{"compound": "FeAu2Ni", "space_group": "P4/mmm", "method": "DFT (PBE)", "remark": "not the ground state", "electronic density of states near the Fermi level (within about 0.2 eV) [states/eV per atom]": 1.289, "mean Fermi speed [10⁵ m/s]": 2.140, "spin polarization near the Fermi level [%]": -76.71, "maximum site-projected spin moment [μ_B]": 3.128}
{"compound": "hcp Pt", "space_group": "P63/mmc", "method": "DFT (PBE)", "electronic density of states near the Fermi level (within about 0.2 eV) [states/eV per atom]": 1.918, "mean Fermi speed [10⁵ m/s]": 3.698, "total energy with respect to the face-centered cubic phase [meV/atom]": 55.60}
{"compound": "AuCuSn2", "space_group": "#164", "system": "-3.6% uniaxial strain along [0001]", "method": "TPSS", "electronic density of states near the Fermi level (within about 0.2 eV) [states/eV per atom]": 0.312, "mean Fermi speed [10⁵ m/s]": 11.70}
{"compound": "PbReS2Se2", "space_group": "#156", "method": "rev-vdW-DF2", "electronic density of states near the Fermi level (within about 0.2 eV) [states/eV per atom]": 0.801}
{"compound": "ScNbMo2Fe2", "space_group": "#44", "system": "-0.5% uniaxial strain along [010]", "method": "DFT (PBE)", "electronic density of states near the Fermi level (within about 0.2 eV) [states/eV per atom]": 1.082, "strain energy [meV/atom]": 0.341, "σ_uniaxial (tensile > 0) [GPa]": -1.035}
{"compound": "Ti3W2Cu5", "space_group": "P3m1", "system": "at 10 GPa", "method": "DFT (PBEsol)", "remark": "doubtful: the average over energy may be far from the value at the Fermi level itself, and can even change the other way", "electronic density of states near the Fermi level (within about 0.2 eV) [states/eV per atom]": 0.883}
{"compound": "TaWMo6", "space_group": "#6", "method": "AM05", "electronic density of states near the Fermi level (within about 0.2 eV) [states/eV per atom]": 0.541}
{"compound": "ordered W0.25Mo0.75", "space_group": "#166", "method": "r2SCAN meta-GGA", "electronic density of states near the Fermi level (within about 0.2 eV) [states/eV per atom]": 0.514, "mean Fermi speed [10⁵ m/s]": 8.156}
{"compound": "Ti2NbRu4Al", "space_group": "R-3m", "system": "+0.8% biaxial strain in the (11-20) plane", "method": "DFT (PBE)", "electronic density of states near the Fermi level (within about 0.2 eV) [states/eV per atom]": 0.177, "strain energy [meV/atom]": 1.841, "average in-plane normal stress (+ tensile, − compressive) [GPa]": 2.944}
{"compound": "Hf2P3I3", "space_group": "#6", "method": "PBE+D3(BJ)", "electronic density of states near the Fermi level (within about 0.2 eV) [states/eV per atom]": 0.181}
{"compound": "ZrTaNb2N4", "space_group": "Pmm2", "method": "PW91", "electronic density of states near the Fermi level (within about 0.2 eV) [states/eV per atom]": 0.340}
{"compound": "δ-HfN", "method": "DFT (PBE)", "electronic density of states near the Fermi level (within about 0.2 eV) [states/eV per atom]": 0.314, "mean Fermi speed [10⁵ m/s]": 10.62}
{"compound": "NiRu", "space_group": "R-3m", "method": "DFT (PBE)", "electronic density of states near the Fermi level (within about 0.2 eV) [states/eV per atom]": 1.323, "mean Fermi speed [10⁵ m/s]": 3.689}
{"compound": "Ru4Pt", "space_group": "#139", "method": "r2SCAN+rVV10", "electronic density of states near the Fermi level (within about 0.2 eV) [states/eV per atom]": 0.925}
{"compound": "ordered Ru2Ge0.5Si0.5", "space_group": "#187", "method": "DFT (PBEsol)", "electronic density of states near the Fermi level (within about 0.2 eV) [states/eV per atom]": 1.355, "spin polarization near the Fermi level [%]": -16.42, "maximum site-projected spin moment [μ_B]": 0.349}
{"compound": "SnC6", "space_group": "#191", "method": "DFT (PBE)", "electronic density of states near the Fermi level (within about 0.2 eV) [states/eV per atom]": 0.251}
{"compound": "LiReSbBi", "space_group": "I4/mmm", "method": "r2SCAN meta-GGA", "electronic density of states near the Fermi level (within about 0.2 eV) [states/eV per atom]": 0.479, "spin polarization near the Fermi level [%]": 9.58, "maximum site-projected spin moment [μ_B]": 0.545}
{"compound": "C54 TiGe2", "space_group": "#70", "system": "-2.25% biaxial strain in the (001) plane, other dimensions held", "method": "r2SCAN meta-GGA", "electronic density of states near the Fermi level (within about 0.2 eV) [states/eV per atom]": 0.336, "strain energy [meV/atom]": 14.71, "average in-plane normal stress (+ tensile, − compressive) [GPa]": -6.692}
{"compound": "W2Mo", "space_group": "#164", "system": "+3% biaxial strain in the (0001) plane, other dimensions held", "method": "DFT (PBEsol)", "electronic density of states near the Fermi level (within about 0.2 eV) [states/eV per atom]": 0.518, "mean Fermi speed [10⁵ m/s]": 7.324, "strain energy [meV/atom]": 57.62, "average in-plane normal stress (+ tensile, − compressive) [GPa]": 18.61}
{"compound": "C15 HfCo2", "space_group": "#227", "system": "no spin", "method": "r2SCAN meta-GGA", "electronic density of states near the Fermi level (within about 0.2 eV) [states/eV per atom]": 1.379}
{"compound": "CuGaOS", "space_group": "#156", "method": "DFT (PBE)", "electronic density of states near the Fermi level (within about 0.2 eV) [states/eV per atom]": 0.344}
{"compound": "ZrMoSe4", "system": "2D sheet, +2% uniaxial strain in its plane, at right angles to a shortest lattice vector", "method": "DFT (PBE)", "electronic density of states near the Fermi level (within about 0.2 eV) [states/eV per atom]": 0.525}
{"compound": "AlBNSb", "space_group": "P3m1", "method": "optB88-vdW", "electronic density of states near the Fermi level (within about 0.2 eV) [states/eV per atom]": 0.253}
{"compound": "GeZnO2", "space_group": "P4/nmm", "method": "DFT (PBEsol)", "electronic density of states near the Fermi level (within about 0.2 eV) [states/eV per atom]": 0.149}